First-principles data

A sheet of InS (P63/mmc) (2 layers) was studied in r2SCAN, where its ionization energy equals 6.39 eV.
A neutral Cd vacancy in Li2CdGeO4 (C2221) (32-atom cell, from the pure elements) was studied in SCAN (remark: doubtful: it includes the strain energy of another functional's geometry), where its defect formation enthalpy ΔHf equals 5.80 eV.
Within PBE+D3(BJ), the (11-20) LiNa3S4 surface (P-6m2, hexagonal) (4.3 Å thick film) is found to have an ionization energy of 3.87 eV.
The (0001) surface of D019 Ti3In (P63/mmc) (9.5 Å film) was studied in r2SCAN, where its workfunction equals 4.29 eV.
Within AM05, the (101) CoMo surface (P4/mmm, tetragonal) (8.5 Å thick film) is found to have an electronic density of states near the Fermi level (within about 0.2 eV) of 1.249 states/eV per atom.
Within PW91, Sn5Si3 (P-43m) (remark: doubtful: it includes the strain energy of another functional's geometry) is found to have a mixing energy relative to Si and Sn in the Fd-3m structure of 142.4 meV atom⁻¹.
cassiterite (O2Sn) was studied in PBE0@PBE, where its computed minimum direct energy gap equals 3.540 eV. In experiments on it, the band gap is 3.7 eV (rutile, 0 K).
Within r2SCAN, AlIn3O6 (R3, rhombohedral) is found to have a computed largest eigenvalue gap in the neighborhood of the Fermi level of 2.414 eV and a computed HOMO-LUMO gap of 2.414 eV.